DFT results

orthorhombic HMnOI [Pmc21, orthorhombic], under biaxial strain of -3% in the (010) plane, other dimensions fixed by GGA-PBEsol -> hole effective mass m_h* harmonically averaged over directions 0.489 mₑ, largest local magnetic moment (spin contribution) 4.331 μB, energy relative to the unstrained structure 10.95 meV atom⁻¹, avg. in-plane stress (+ = tension) -3.748 GPa